Simulation summary

HfPtS<sub>2</sub>Se<sub>2</sub> (Pm), isolated sheet, layer count 1 by PBE+D3(BJ) -> hole mass (harmonic mean over directions) 0.315 m_e
cobalt sulfide (Co<sub>3</sub>S<sub>4</sub>) (I4<sub>1</sub>/amd), substitutional Mg on the Co site (6-fold site), 1 of 12 replaced by DFT-PBEsol (remark: doubtful: the cells may differ in a second way, such as a distortion that only some of them made, so their differences needn't come from the stated change) -> substitution energy 0.10 eV